Simulation summary

Lu2SiO5 [No. 141]
functional: DFT-PBEsol
remark: without LO-TO splitting
maximum zone-center phonon frequency (no LO-TO splitting): 911 cm^-1

Sr2PbSnO6 [P21/c], at 4 GPa
functional: hybrid DFT (HSE06)
remark: without LO-TO splitting
maximum zone-center phonon frequency (no LO-TO splitting): 726 cm^-1